DFT results

Crystal	Space group	Theory	Remark	Result
Nb5Pt4Au	No. 123	r2SCAN meta-GGA	-	calculated SOC-corrected band gap 0.00 eV
YFe5	No. 216	r2SCAN meta-GGA	-	E_f 0.09 eV atom⁻¹
Mn2VTe4	No. 12	r2SCAN meta-GGA	-	shear modulus 25.1 GPa; Young's modulus 65.2 GPa; negative ratio of transverse to axial strain 0.30; density 6.25 g/cm³; bulk modulus of elasticity 53.3 GPa; universal anisotropy factor AU 0.21
MoRh5Zn4	No. 123	r2SCAN meta-GGA	-	occupation n_4d per Mo atom 5.0; occupied Mo 4d band center relative to the Fermi level -2.77 eV; occupation n_4d per Rh atom 8.6; occupied Rh 4d band center relative to the Fermi level -2.33 eV; occupation n_3d per Zn atom 10; occupied Zn 3d band center relative to the Fermi level -6.86 eV
La2Pd4Sn3Sb	No. 115	r2SCAN meta-GGA	-	Sb-5p N(EF) per eV per Sb atom 0.35
Ba2MgAu4Al3	No. 115	r2SCAN meta-GGA	-	calculated SOC-corrected band gap 0.00 eV
V2RhPd8	C2/m	r2SCAN meta-GGA	-	calculated electronic band gap 0.00 eV
Sr2Pd2Zn	Immm	r2SCAN meta-GGA	-	hyperbolic bandwidth 0.00 eV; average interband ε₂ between 800 and 2500 nm 23
Na4Bi3InTe8	No. 166	r²SCAN+rVV10	-	calculated SOC-corrected band gap 0.50 eV
Rb2In2As2O7	P-3m1	HSE06 hybrid DFT	-	calculated lowest direct bandgap 4.31 eV; calculated SOC-corrected band gap 4.31 eV
Hf2NbMo3	R-3m	r2SCAN meta-GGA	-	shear modulus 68.9 GPa; Young's modulus 184 GPa; negative ratio of transverse to axial strain 0.34; density 11.1 g/cm³; bulk modulus of elasticity 192 GPa; universal anisotropy factor AU 0.05
Ag4SnSb	No. 99	r2SCAN meta-GGA	-	bulk modulus K 78 GPa
Rb2K2ZnSb2	No. 166	HSE06 hybrid DFT	-	calculated lowest direct bandgap 1.47 eV; calculated SOC-corrected band gap 1.29 eV; calculated SOC-corrected minimum direct gap 1.29 eV
BaFeCl4	No. 98	r²SCAN+U+rVV10	-	electron DOS effective mass 12 m_e; effective density of states in the conduction band at 300 K 1.1e+21 per cm³; separation between the lowest conduction band and the next one of the same spin 0.26 eV; hole effective mass mp* 28 m_e; effective hole mass for density of states calculations 15 m_e; valence-band effective DOS at 300 K 1.4e+21 per cm³
ZrBr2	No. 160	r²SCAN+rVV10 shifted to the HSE06 gap	-	calculated blueshift of the absorption onset from the bandgap 0.79 eV; direct absorption edge (α = 10 μm⁻¹) 1.94 eV; α at 589 nm (direct transitions only) 43 per μm; ideal solar conversion efficiency of a 0.5 micron thick PV cell without phonon-assisted absorption 12.4 %
Cu4S2Cl5	No. 2	r2SCAN meta-GGA	-	elastic modulus c44 11.7 GPa; elastic modulus c55 13.1 GPa; elastic modulus c66 4.1 GPa; elastic modulus c14 4.2 GPa; elastic modulus c15 4.6 GPa; elastic modulus c16 3.3 GPa
Y3Pd4Ga4	Immm	r2SCAN meta-GGA	-	calculated electronic band gap 0.00 eV
RbK2(CO3)2	No. 166	r2SCAN meta-GGA	-	m(O) 0.11 μB
Zr2V3Si	No. 194	r2SCAN meta-GGA	-	average Bader volume of Zr 15.9 Å³; average Bader volume of V 15.7 Å³; average Bader volume of Si 21.6 Å³
RhPdGe2	No. 26	r2SCAN meta-GGA	-	L* value 78; CIELAB a* (+ red, − green) -1; colour coordinate b* 0.00; C* value in CIELAB color space 1
Gd2W2O9	No. 14	r2SCAN meta-GGA	-	bulk modulus K 132 GPa
Ca3PdZn	No. 11	r2SCAN meta-GGA	-	real part of the relative permittivity at 633 nm -8.8; imaginary part of the relative permittivity at 633 nm 8.2
GeO2	No. 15	r2SCAN meta-GGA	-	valence-band hole effective mass at an angle of 12° to the reciprocal axis a* 4.0 m_e; hole mass along the b-axis 9.5 m_e; mh at 12° to [001] 18 m_e
Y2IrAuC	No. 123	r2SCAN meta-GGA	-	shear modulus 62.6 GPa; Young's modulus 162 GPa; negative ratio of transverse to axial strain 0.29; density 10 g/cm³; bulk modulus of elasticity 123 GPa; universal anisotropy factor AU 1.9
ScRhPo	No. 216	r2SCAN meta-GGA	-	N(EF) including spin-orbit coupling 0.02 per eV per atom
BaAu	Pm-3m	r2SCAN meta-GGA	-	DOS at the Fermi level 0.81 per eV per atom
Rh2Al9	No. 14	r2SCAN meta-GGA	-	reflectance trough wavelength 620 nm; R_min at the reflectivity dip 57 %
Zr3Mn8Al	Cm	r2SCAN meta-GGA	-	mean atomic volume 16.0 Å3/atom
CmIrH6	No. 166	r2SCAN meta-GGA	-	mean atomic volume 8.8 Å3/atom
NpCoBeP2	No. 119	r2SCAN meta-GGA	-	450 nm reflectance 45 %; 550 nm reflectance 47 %; 633 nm reflectance 51 %; 650 nm reflectance 51 %
W3Co3C	Fd-3m	r2SCAN meta-GGA	-	density 14.6 g/cm³
CsTmO2	No. 166	HSE06 hybrid DFT	4f levels left out	calculated lowest direct bandgap 4.12 eV